{"compound": "TiPtAl2", "space_group": "P4/mmm", "method": "mTASK", "remark": "doubtful: the average over energy may be far from the value at the Fermi level itself, and can even change the other way", "DOS within ~0.4 eV of EF [states/eV per atom]": 0.329}
{"compound": "CaHfO3", "space_group": "R-3", "system": "(11-20) slab, 11.0 Å film", "method": "DFT-r2SCAN", "VBM depth below vacuum [eV]": 6.33}
{"compound": "ordered Ta0.5Nb0.5Ru2Rh", "space_group": "Pmm2", "system": "neutral ruthenium vacancy (V_{Ru}) (site 1 of 4), 32-atom cell, from the pure elements", "method": "DFT-r2SCAN", "formation enthalpy [eV]": 2.60}
{"compound": "RhCuNi2Pd2", "space_group": "I4mm", "method": "DFT-PBEsol", "net magnetization [μB/atom]": 0.22}
{"compound": "Sc4AuCu2Ga", "space_group": "R-3m", "system": "platinum at the gold position (Pt_{Au}), 1 in 4", "method": "DFT-r2SCAN", "lattice parameter a [Å]": 4.660, "c-axis lattice parameter [Å]": 22.89, "⟨dNN⟩ (dopant site, 8-fold coordination) [Å]": 2.811, "volume change per atom [%]": -0.622}
{"compound": "Nb6SnS8", "space_group": "P-3", "system": "phosphorus at the sulfur position (P_{S}) (6-fold site), 1 in 16", "method": "MACE-MPA-0 (machine-learned potential)", "substitution energy [eV]": 0.30}
{"compound": "Hf3Co2Ni4Si6", "space_group": "C2/m", "system": "Pt substituting for Ni (site 1 of 2), 1 in 12", "method": "DFT-r2SCAN", "lattice parameter a [Å]": 10.38, "lattice parameter b [Å]": 3.729, "c-axis lattice parameter [Å]": 11.19, "⟨dNN⟩ (dopant site, 4-fold coordination) [Å]": 2.350, "volume change per atom [%]": 1.088}
{"compound": "CoC4N2H8O4", "space_group": "C2/m", "system": "neutral carbon vacancy (V_{C}) (3-fold site), 38-atom cell, from the pure elements", "method": "DFT-r2SCAN", "remark": "doubtful: it includes the strain energy of another functional's geometry", "formation enthalpy [eV]": 4.84}
{"compound": "In7N2P2Sb3", "space_group": "R3m", "system": "neutral indium vacancy (V_{In}) (site 5 of 7), 42-atom cell", "method": "TASK", "DOS within ~0.4 eV of EF [states/eV per atom]": 0.240}
{"compound": "SrCaAl2O5", "space_group": "Cm", "method": "SevenNet-0 (machine-learned potential)", "ΔHf [eV/atom]": -3.01}
{"compound": "ScHfSn", "space_group": "P4/nmm", "system": "(100) slab, 12.5 Å film", "method": "r²SCAN+SOC", "WF [eV]": 3.81}
{"compound": "Sr3Au2Al7", "space_group": "R-3m", "method": "DFT-r2SCAN", "DOS within ~0.4 eV of EF [states/eV per atom]": 0.380}